formula  symmetry  system  method  remark  result
a-SiO2 (4.1 OH/nm²)  -  band of the N-C stretch of CH2 bonded to C and N (mixed with the C-C stretch of CH3 bonded to C; 2 modes per cell) at the reacting site after the step O-H* + Hf(NEtMe)4 → O-Hf(NEtMe)3* + HNEtMe, in-plane cell area of 1.5 nm²  r2SCAN+rVV10  such values missed their lab check in r2SCAN+rVV10; one small patch, and a learned potential made the glass; the product may have lower forms  lower end of the band's harmonic frequency range 875 cm-1; ν̃_harm of the band's highest-wavenumber component 885 cm-1
OH adsorbed at 13.4 Si nm⁻² precoverage on the Ni-terminated δ-Ni2Si(100) surface (axes b<a<c)  -  in-plane cell area 1.05 nm²  rev-vdW-DF2  the surface itself rearranges  q_Bader(ads) -0.82 e; work function change upon adsorption, ΔΦ -0.06 eV; largest harmonic frequency of the adsorbed species 3611 cm-1
strontium and tungsten co-doped tetragonal-phase Hf0.5Zr0.5O2 (P42/nmc), at 6.25% and 6.25% of cation sites, respectively  -  unstressed, disorder represented by a single Hf14Zr14Sr2W2O64 quasirandom cell  r2SCAN  not checked against measurements; the tetragonal cell is distorted, and is tetragonal only on average  direction-averaged optical permittivity 4.86
BAs (F-43m) at a substitutional Si doping level of 5.7×10²⁰ cm⁻³ (As-site dopant fraction x = 1.56%)  -  neutral dopants arranged periodically, fixed undoped r2SCAN cell, without spin-orbit interaction  r2SCAN  the same calculation in HSE06 missed its lab check  rigid-band optical mass of the undoped host at the same hole density 0.327 m_0; unscreened plasma energy E_p for an equal density of holes in the frozen band structure of the undoped crystal 1.55 eV
rutile TiO2  P42/mnm  Pd on Ti's site, charge +2, spin 1, about Cs symmetry, nucleus: Ti with 6 O at 1.82 to 2.18 Å, 2.18 Å from the atom with the most spin, mean of 2 alike  HSE06  a lower, rearranged state exists  integrated spin magnetization in the atom's Voronoi volume -0.017 electrons; integrated s spin density inside the atomic PAW sphere -0.001 electrons; net p-electron spin within the atom's projector augmented-wave sphere -0.002 electrons; atomic d spin population ρ_d (PAW sphere) -0.015 electrons
amorphous In-Ga-O with In:Ga = 1:5  -  O atom (bonded to 3 Ga; 3.19 Å from the defect) at an O vacancy with two H 4.0 and 5.8 Å away (charge +2; as one H on metal and a hydroxyl; the missing O was bonded to 3 Ga; the metals nearest to the vacant site are Ga at 2.1 Å, Ga at 2.2 Å, Ga at 2.6 Å, Ga at 2.8 Å and Ga at 3.0 Å)  LAK on r2SCAN geometries  such values missed their lab check; a learned potential made the glass; includes a lasting rearrangement of the glass  C_Q(¹⁷O) 6.04 MHz
the reaction Al(N(CH3)2)(CH3O)* → Al(N(CH3)2)* + CH3O* on Al-terminated D023-ZrAl3(110)  -  -  optB88-vdW//rev-vdW-DF2  this method puts whole depositions too far uphill  reaction energy with each species adsorbed separately 0.16 eV
Rh  Fm-3m, #225  Sb on a lattice site (Sb(Rh))  RPBE on r2SCAN geometries  not checked against measurements  heat of solution of Sb from bulk antimony -0.45 eV
amorphous 1:3:2 indium-gallium-zinc oxide  -  Zn atom (with a share of the trapped electrons; neighbours O at 1.93, 1.98 and 2.05 Å; nearest metal In at 2.56 Å; 2.19 Å from the defect) at an O vacancy holding one H (charge -1; as H on metal; the missing O was bonded to 2 In, 1 Ga and 1 Zn; nearest metals Ga at 2.1 Å, In at 2.2 Å, Zn at 2.2 Å, In at 2.4 Å and Zn at 3.2 Å)  HSE06 ΔSCF on r2SCAN geometries  not checked against measurements; a learned potential made the glass; it may ionize in a larger cell; metals trap two of the electrons, and in HSE06 such forms are almost never as stable as charge +1; without the cell's charged background, about 0.2 eV higher per unit of positive charge  ΔBE(Zn 2p) relative to the Zn mean in the defect-free film -0.70 eV
Ge on Al sites at the (211) twin boundary in θ-CuAl2  -  solute concentration at the boundary of 1 atom/0.74 nm²  r2SCAN  not checked against measurements  Rice-Wang ΔW_sep per solute, most favorable free-surface site on either side of the fracture (< 0 embrittling) -0.40 eV; Δ(2γ_int), solute at its most stable site on either fracture surface -0.09 J m-2; segregation energy at the free surface for the solute in its preferred site on either fracture surface, zero at a substitutional site in bulk CuAl2 (negative = segregates) -0.42 eV
bare Cu(100)  -  Cl atom (bonded to 4 Cu of the surface) of the adsorbed product of the step WCl5 → WCl4* + Cl*, coverage 0.99 per nm²  r2SCAN+rVV10  may be in another magnetic state; the product may have lower forms  closest Cl–Cu contact distance to the surface 2.44 Å; d_max(Cl–Cu_surf) 2.45 Å; height relative to the topmost heavy atom of the surface before adsorption 1.7 Å
TaN  P-62m  Ir on N's site, rich limits set by the pure elements or spontaneous vacancies, ignoring other compounds  optB86b-vdW on r2SCAN geometries  not checked against measurements; may not be converged with the cell's size  solution energy of Ir under Ta-rich conditions, relative to bulk Ir 5.38 eV; solution energy of Ir under N-rich conditions, relative to bulk Ir 8.06 eV
La,V-codoped polar orthorhombic ZrO2 (Pca2₁) with 3.12% La and 3.12% V on the cation sites  -  fully relaxed at zero stress, one Zr30LaVO64 special quasirandom structure, uniform switching path that exchanges the polar and spacer layers  PBEsol  not checked against measurements  ΔE_sw (switching barrier) 22.8 meV per formula unit; energy of the polarization-reversed state with respect to the starting state, for a fixed dopant arrangement -1.5 meV per formula unit; P_s = ΔP/2 along the c axis 48.4 μC/cm²
H_i near the SiO2/Si(001) interface, biaxially stretched by 1.5%  -  1.2 Å from interface 1 in a-SiO2, bonded to 1 Si for q = +1 and to 1 H for q = -1  TASK  one site in one model; includes a wider rearrangement of the stack; its rebonding leaves an atom further out short of a bond; the defect moves or rebonds away from this site; the H stays a proton, with its electrons on the stack's own atoms; not converged with the cell's size; its depth differs with its charge; the same calculation in HSE06 missed its lab check  effective electron correlation energy, U_eff, of the defect in charge state 0 -1.35 eV
Ge vacancy near the SiO2/Ge(001) interface  -  Ge side of interface 1, 2.0 Å in, site bound to 4 Ge  HSE06  one site in one model  total spin moment in charge state -4 0.00 μ_B; shortest Ge-Ge distance across the vacancy in charge state -4 3.08 Å; largest local magnetic moment by Hirshfeld analysis, on Ge, charge state -4 -0.05 μ_B
H_i defect in amorphous In-Sn oxide, cation ratio In:Sn = 5:1  -  sample #5, 155 atoms  HSE06 + transition-state theory with r2SCAN prefactors  a learned potential made the glass; the activation energy is too high, to judge by measurements on In-Ga-Zn oxides  log10 diffusion coefficient (cm²/s) of the defect with charge +1 at T = 100 °C -18.6; log10 diffusion coefficient (cm²/s) of the defect with charge +1 at T = 200 °C -15.1; log10 diffusion coefficient (cm²/s) of the defect with charge +1 at T = 300 °C -12.8; log10 diffusion coefficient (cm²/s) of the defect with charge +1 at T = 400 °C -11.3
rutile GeO2  P42/mnm  Os on Ge's site, net spin 3 μB at charge +1 and 2 μB at charge 0  HISS  the spin is unsure  mass-weighted atomic displacement between the relaxed +1 and 0 charge states 1.00 amu^½ Å; maximum displacement of any atom between the q = +1 and q = 0 geometries 0.05 Å
interstitial H near the interface of amorphous La2O3 on amorphous HfO2  -  0.1 Å into the amorphous La2O3 from interface 1, bonded to 1 O at charge +1, bonded to 1 Hf + 2 La at charge -1, Fermi level at the VBM of amorphous La2O3, against H2 molecules  HSE06  one site in one model; the H stays a proton, with its electrons on the stack's own atoms; not checked against measurements  E^f (q = 0) 1.23 eV
surface reaction AlH(CH3)2(ads) → Al(CH3)2(ads) + H(ads) on Al/Sc-terminated Al3Sc(111) initially covered with CH3 at 8.6 per nm²  -  in-plane cell area 1.16 nm²  optB88-vdW//rev-vdW-DF2  the same calculation in rev-vdW-DF2 missed its lab check on clean surfaces' barriers  activation energy from the adsorbed reactant 1.09 eV; E_a of the reverse step, with the products adsorbed apart as the reference 1.04 eV; saddle-point energy with respect to the gaseous reactant 0.37 eV
Mo(110)/a-Al2O3/Mo(110) stack with 6.2 extra O atoms per nm²  -  O atom (bonded to 3 Al at 1.76 to 2.01 Å; 3.5 Å from the defect's centre; 3.5 Å into the amorphous Al2O3 from the electrode's outer plane) at La on Al's site (2.4 Å into the amorphous Al2O3 from the electrode's outer plane) in a stack  r2SCAN  one small model of the interface; the stack has a lower, rebuilt form  Bader partial charge q of oxygen (ground state) -1.73 e; number of electrons gained by the core-ionized atom in bands within ~1 eV of E_F 0.00
monoclinic HfO2  P21/c  C on O's site next to Lu on Hf's site, charge 0, spin 1/2, on the O site with 3 Hf at a mean 2.08 Å, about C1 symmetry, nucleus: Hf with 6 O at 2.07 to 2.27 Å and 1 C at 2.22 Å, 2.22 Å from the atom with the most spin  PBEsol on HSE06 geometries  the isotropic part lacks core polarization  Hf-177 isotropic HFCC -15.3 MHz; dipolar ¹⁷⁷Hf hyperfine coupling constant T (A∥ = a_iso + 2T) 1.33 MHz
clean AlN(10-10)  -  surface Al atom (bonded to 3 N, and to Cl of the adsorbate; level with the adsorbate-free surface's top heavy atom; Al-N 1.78 to 1.90 Å, Al-adsorbate Cl 2.29 Å; one of 2 alike) beside intact adsorbed TaCl5, surface concentration Γ = 1.08 nm⁻²  PBEsol ΔSCF on r2SCAN+rVV10 geometries  its lab check passed, but had no case like this; partly dissociated, with a bond stretched by over 18%; at best metastable, as a reacted form is lower  ΔBE(Al 2p3/2) vs. the substrate peak 0.33 eV
reaction HCl* → Cl* + H* on Si/Ti-terminated C54-TiSi2(131) (axes a < b < c)  -  -  r2SCAN+rVV10//rev-vdW-DF2  the same calculation in rev-vdW-DF2 missed its lab check; no saddle, as the path falls straight to the products; a reactant or product has no intact minimum  energy of the highest point on the proposed path relative to the gas-phase reactant -0.16 eV
Mo(110), with half a layer of O in threefold hollows (2×1), then modified (added Cl: 7.2 per nm²)  -  recoil ejection of Cl from the surface, outward normal impulse on an outermost chlorine atom bound to the surface via 3 molybdenum neighbors, 1.12 nm² simulation cell at 0 K  r2SCAN  -  mean chlorine-molybdenum bond length to the surface before the kick 2.62 Å; QTAIM charge of the kicked Cl atom prior to the kick -0.47 e; mean Bader charge on the bonded Mo neighbors before the kick 0.70 e
hexagonal La2O3  P-3m1  N on O's site, net spin 1 μB at charge +6 and 0 μB at charge +5, in a metastable form at charge +5  r2SCAN  it has rearranged away from the named sites; one charge is never the lowest (negative U); an unsure charge correction; one charge would lose its carrier to a band; one vibration describes it poorly; the host also self-traps holes; such barriers missed their lab check, and real ones can be far lower  classical activation energy for hole capture at charge +5, from the CC diagram 1.10 eV
C on O's site with added H near the interface of amorphous HfO2 on amorphous InGaZnO4  -  6.7 Å into the amorphous InGaZnO4 from interface 1  HISS  one site in one model; includes a wider rearrangement of the stack; an unsure charge correction; the passivant doesn't stay bonded at the defect; a nearby site is lower; a lower state of another sort isn't counted; not checked against measurements  reaction energy of passivation with H2 as the atomic reservoir, E_F at midgap of amorphous InGaZnO4 (negative if exothermic) -0.96 eV
single Mo adatom on a coherently strained Ag bilayer on a substrate of Pt(111)  -  -  PBEsol  the added element's arrangement is assumed  closest Ag separation at the diffusion saddle point (lowest-barrier hop) 2.70 Å; transition-state height above the clean surface's topmost atom, for the lowest-barrier hop 2.15 Å; net atomic charge from Bader analysis at the saddle of the easiest hop 0.43 e; absolute Hirshfeld spin moment of the adatom at the saddle point of the easiest hop 4.30 μ_B
NH3-assisted hydrolysis of the Si-O bond in Si(OH)3-OB(OH)2 (a borosilicate glass cluster model) in aqueous solution  -  with 3 extra explicit water molecules and 1 M etchant, via an associative route  ωB97M-V/SMD//B3LYP-D4  this method missed its lab check; the change with temperature is unreliable  activation free energy at 80 °C (largest rise from the reactants or any earlier minimum) 65.9 kJ/mol; log₁₀(k_TST/s⁻¹) per bond (80 °C, [etchant] = 1 M) 3.1
the transition state of the gas-phase protolysis WOFI3 + HI → WOI4 + HF  -  singlet path  ωB97X-D3(BJ)  -  interatomic distance R(W-F) of the cleaving bond 2.08 Å; Mayer bond order of the breaking W–F bond 0.55; interatomic distance R(H-I) of the cleaving bond 1.72 Å; Mayer bond order of the breaking H–I bond 0.72; length of the forming W–I bond 2.97 Å; Mayer bond order of the incipient W···I bond 0.51
an α-In2Se3-type monolayer of Al2S2Se (S-Al-Se-Al-S from the bottom)  -  in a form with sixfold metals and the middle anion off-centre, on the polar form's lattice  LDA  not checked against measurements  total-energy difference E − E(polar) -79.58 meV per 5-atom cell
bare β-Si3N4(10-10)  -  Si atom (in Cl2Si; bonded to 2 Cl, and to 2 N of the surface) of reacted SiCl4 (split into Cl2Si (on N) and 2 × Cl (on Si)), coverage 0.76 per nm²  HSE06 ΔSCF on r2SCAN+rVV10 geometries  its lab check passed, but had no case like this; other products may be lower  Si 2p3/2 core-level binding energy (CLBE, from the surface's pre-adsorption vacuum level, aligned to one measured peak) 108.59 eV; ΔBE(Si 2p3/2) vs. the substrate peak 1.16 eV
atomic H adsorbed on Si-terminated tetragonal MoSi2(112) precovered with 9.7 CO per nm²  -  1.24 nm² cell  rev-vdW-DF2  the surface itself rearranges; the layer rearranges into a lower form than its reference; may include a further rebuilding of the surface  shortest H–Si bond length between adsorbate and surface 1.49 Å